{"compound": "Ga2Ca5N4", "space_group": "P21/c", "method": "PBEsol", "computed gap between filled and empty levels [eV]": 0.000}